compound; space group; method; mean electron effective mass [electron masses]
Cl8 Hg2 Ni1 Tl2; C2/m; r2SCAN+U+rVV10; 20.00